## wurtzite GaN (P63mc), Au on Ga's site, charge 0, spin 1, about Cs symmetry, nucleus: Ga with 4 N at 1.93 to 1.96 Å, 3.12 Å from the atom with the most spin, mean of 2 alike
HSE06 results
remark: the ground state is unsure; rough, as it's sensitive to the k-mesh; the isotropic part lacks core polarization
isotropic hf interaction constant a of ⁶⁹Ga: -8.25 MHz
dipolar hyperfine coupling T(⁶⁹Ga) (A∥ = A_iso + 2T): 1.19 MHz